First-principles data

| compound | symmetry | system | functional | remark | result |
|---|---|---|---|---|---|
| CoNiCu2 intermetallic | P-6m2 | (11-20) slab, 6.2 Å film | HISS | - | work function Φ 4.2 eV |
| La3Pt4 intermetallic | R-3 | Co(Pt) (site 2 of 3), 1 in 16 | r2SCAN | - | density of states within about 0.4 eV of the Fermi energy 0.473 states/eV per atom |
| CdI2-type SiS2 | P-3m1 | Fe substituting for Si, 1 in 9 | DD-r2SCANH | - | calculated energy gap between occupied and unoccupied states 1.319 eV; total spin magnetic moment of the cell 2 μB; maximum local spin moment 2.362 μB |
| rhombohedral LaAlO3 | R-3c | Ru(Al), 12.5% Ru | M05 | - | calculated energy gap between occupied and unoccupied states 3.098 eV; total spin magnetic moment of the cell 1 μB; maximum local spin moment 0.821 μB |
| Cu8In3Sn intermetallic | Cm | v(In)^{0} (next to 12 Cu and 4 In), 36-atom cell, from the pure elements | HSE06 | doubtful: it includes the strain energy of another functional's geometry | E_f 0.9 eV |
| B2 PdAl | Pm-3m | Ga substituting for Pd, 1 in 16 | r2SCAN | - | cell length a 3.057 angstrom; average bond length at the dopant site (8 nearest neighbors) 2.707 angstrom; per-atom volume change ΔV/V_0 0.517 % |
| HfCu4Zn4 intermetallic | I4/mmm | (100) slab, 4.2 Å film | r2SCAN | - | calculated band gap 0.0 eV |
| tantalum tungsten sulfide TaW2S6 | Cm | two-dimensional (2D) nanosheet, 1 layer | rVV10 | - | density of states within about 0.2 eV of the Fermi energy 0.331 states/eV per atom |
| tantalum vanadium carbide Ta7VC8 | P-1 | Va(C)^{0} (site 1 of 4), 32-atom cell, from the pure elements | HSE06 | doubtful: it includes the strain energy of another functional's geometry | E_f 0.6 eV |
| Rh2Ni5Al7 | P2/m | neutral Rh-on-Al antisite (site 4 of 4), 28-atom cell | r2SCAN+rVV10 | - | density of states within about 0.4 eV of the Fermi energy 0.500 states/eV per atom |
| FeRuCoNi intermetallic | Fmmm | - | LDA | - | density of states within about 0.4 eV of the Fermi energy 1.401 states/eV per atom; spin polarization near the Fermi level -1.95 %; maximum local spin moment 2.078 μB |
| La5Si2Te | Fmmm | Te(Si)^{0} (site 1 of 2), 32-atom cell | PBEsol | - | maximum displacement of a host atom from its unrelaxed position 0.312 angstrom |
| Pd3Ni3GeSi2 | P31m | Ga(Si), 1 in 6 | vdW-DF | doubtful: it includes the strain energy of another functional's geometry | substitution energy E_sub 0.1 eV |
| KVS2O8 | R-3 | F(O) (4-fold site), 1 in 32 | r2SCAN | - | total spin magnetic moment of the cell 9 μB; maximum local spin moment 1.916 μB |
| Ti2MnIr2CuGa2 | P-4m2 | Ti(Cu)^{0}, 32-atom cell, from the pure elements | SCAN+rVV10 | doubtful: it includes the strain energy of another functional's geometry | E_f -0.1 eV |
| Sc3Ru3BP2 | P-62m | (10-10) slab, 22.6 Å film | PBEsol | - | density of states within about 0.2 eV of the Fermi energy 0.350 states/eV per atom |
| Ru3Al2B2 | Cmmm | (100) surface, 4.5 Å film | PBEsol | - | density of states within about 0.2 eV of the Fermi energy 0.831 states/eV per atom |
| Cd2HgTe3 | Cmc21 | - | HSE12s | - | calculated band gap 1.1 eV |
| beryllium zinc selenide BeZn3Se4 | R3m | (11-20) slab, 5.8 Å film | HISS | - | electron affinity (EA) 3.4 eV |
| CuGaAl intermetallic | P4/nmm | (100) slab, 10.2 Å film | SevenNet-0 (machine-learned potential) | - | surface energy 0.8 J m⁻² |
| Co3PtNi2 intermetallic | C2/m | - | N12 | - | calculated band gap 0.0 eV |
| hafnium nickel silicide HfNi4Si2 | P4_2/mnm | Hf(Ni)^{0}, 28-atom cell | r2SCAN | - | average outward breathing displacement of the defect's nearest neighbours 0.109 angstrom; maximum displacement of a host atom from its unrelaxed position 0.261 angstrom |
| calcium copper germanide CaCu2Ge | P6_3/mmc | (10-10) slab, 10.7 Å film | LDA | doubtful | density of states within about 0.2 eV of the Fermi energy 0.482 states/eV per atom |
| zirconium titanium silicide Zr2TiSi2 | P4/mbm | (100) slab, 10.2 Å film | PBEsol | - | density of states within about 0.2 eV of the Fermi energy 1.108 states/eV per atom |
| copper chromium sulfide Cu2CrS4 | - | v(Cr)^{0} in a sheet, 28-atom cell | vdW-DF2 | - | IP 5.9 eV |
| MgPt4Ni2Pd2 intermetallic | Imm2 | - | MACE-MPA-0 (machine-learned potential) | - | ΔH_f -0.2 eV per atom |
| FeCo2 intermetallic | P-3m1 | (11-20) slab, 7.9 Å film | HSE06 | doubtful: it includes the strain energy of another functional's geometry | surface energy 2.3 J m⁻² |
| Sr2CaAu intermetallic | Pnma | - | HSE06 | - | calculated band gap 0.0 eV |
| magnesium titanium carbide MgTi2C | R3m | P(C), 1 in 7 | r2SCAN | - | cell length a 3.146 angstrom; cell length c 22.36 angstrom; average bond length at the dopant site (6 nearest neighbors) 2.323 angstrom; per-atom volume change ΔV/V_0 3.269 % |
| MnPd12Au3 | P4/mmm | - | PBEsol | - | density of states within about 0.4 eV of the Fermi energy 1.204 states/eV per atom; maximum local spin moment 3.912 μB |
| barium gold selenide Ba2AuSe | Cmcm | - | r2SCAN | - | ΔH_f -1.5 eV per atom |
| Mn2Zr2CGe2 | I4/mmm | (100) slab, 7.6 Å film | PBEsol | - | work function Φ 4.1 eV |